DFT results

| Formula | Case | Theory | Co-Si internuclear distance [angstrom] | Co-C internuclear distance [angstrom] |
|---|---|---|---|---|
| gaseous Co(SiH3)(CO)⁺ | doublet, rearranged, cation of: carbonyl(silyl)cobalt | ωB97X-D3(BJ) | 2.165 | 1.871 |